First-principles data

reaction HI* → H* + I* on Ru(0001) precovered with 1.3 dmpd per nm², 1.59 nm² cell, dmpd: 2,4-dimethylpentadienyl | harmonic transition-state theory on optB88-vdW//rev-vdW-DF2 (remark: the same calculation in rev-vdW-DF2 missed its lab check on clean surfaces' barriers; an adsorbed state may be short-lived; the saddle is mainly another motion than the bond's breaking) | lg(k_fwd/s⁻¹) at 200 °C: 10.9 | lg(k_fwd/s⁻¹) at 300 °C: 11.2 | lg(k_fwd/s⁻¹) at 400 °C: 11.4
Ir(cyclo[CH2CHCHCHCHCH])(EtCp)* → Ir(EtCp)* + cyclo[CH2CHCHCHCHCH]* on Ir(100) | harmonic transition-state theory on RPBE//rev-vdW-DF2 (remark: an adsorbate's ring lies on the surface, and has nearly left its metal) | lg(k_fwd/s⁻¹) at 200 °C: 3.2 | lg(k_fwd/s⁻¹) at 300 °C: 4.9 | lg(k_fwd/s⁻¹) at 400 °C: 6.1